Simulation summary

Crystal  Symmetry  Functional  Remark  Computed band gap [eV]
IrMnBi<sub>2</sub>O<sub>8</sub>  Cmmm, no. 65  HSE06  -  0.00
Ba3Ag3Al  C2/m  r2SCAN  -  0.00
PtZr<sub>2</sub>Si<sub>2</sub>  C2/m, no. 12  HSE06  -  0.00
Rh<sub>5</sub>Sb  Cmmm, no. 65  HSE06  -  0.00
Pd<sub>4</sub>Zr<sub>3</sub>P<sub>4</sub>  Immm, no. 71  HSE06  -  0.00
PuGa6  P4/nbm  r2SCAN  -  0.00
SmHP<sub>4</sub>O<sub>12</sub>  P-1, no. 2  HSE06  4f levels left out  7.91
Au<sub>2</sub>IrSc<sub>8</sub>  C2/m, no. 12  r2SCAN  -  0.00